Calculated properties

Crystal & System & Functional & Remark & Forward barrier [eV] \\
\hline
O vacancy near the monoclinic-HfO2(001)/amorphous-SiO2 interface & 2.2 Å into the amorphous SiO2 from interface 1, total charge +1, reaction: among the atoms of Si-H-Si, a step that breaks Hf-O, Hf-O, Si-O, Si-O and Si-H and forms Si-Si and O-H & HISS & one path at one site in one model; a more direct path may be much lower; may include a change elsewhere in the stack; not checked against measurements & 3.84 \\
regular Si-O bond near the interface of SiO2 on Si(001) & 0.7 Å into the amorphous SiO2 from interface 1, total charge 0, reaction: among the atoms of Si-O + H2O, a step that breaks O-H and forms Si-O and O-H & r²SCAN+rVV10 & one path at one site in one model; a more direct path may be much lower; the reactants have a lower arrangement; not checked against measurements & 1.12 \\